Calculated properties

tetragonal W₂SrBaO₈ [#119] by hybrid DFT (HSE06) => theoretical band gap 6.1 eV
tetragonal GaCo₂Y₃ [#123], biaxial ε∥ = -0.75%, (001) plane by LDA (VWN) => density of states within about 0.2 eV of the Fermi level 0.669 states/eV per atom, spin polarisation near the Fermi level 3.99 %, largest spin moment on one atom 0.571 μB
cubic In₂ZnMgF₆ [#225] by PET-MAD-S 1.6 (machine-learned potential) => energy of formation -2.6 eV/atom
orthorhombic SnTe [#63] by r2SCAN+D3(BJ) => density 5.381 g/cm³, mean distance to the nearest neighbour 2.781 Å, lattice constant a 4.203 Å, lattice constant b 15.03 Å, lattice constant c 4.814 Å, mean distance from the Sn site to its 4 nearest neighbours 2.827 Å; vs experiment: SnTe (Fm-3m): density 6.45 g/cm³ (298 K)
orthorhombic AlBN₂ [#31], biaxial ε∥ = +3%, (100) plane by hybrid DFT (HSE06) => theoretical smallest direct gap 6.029 eV
orthorhombic InTi₄ [#71] by SCAN+rVV10 => density of states within about 0.4 eV of the Fermi level 1.121 states/eV per atom
YNiAuZn [R3m] by hybrid DFT (HSE06) => volume 18 Å³/atom
orthorhombic Au₂Sr₂AsPO₈ [#38] by DFT (r2SCAN) => density 6.454 g/cm³, mean distance to the nearest neighbour 1.811 Å, lattice constant a 6.706 Å, lattice constant b 6.204 Å, lattice constant c 9.932 Å, mean distance from Au to its 2 nearest neighbours 2.103 Å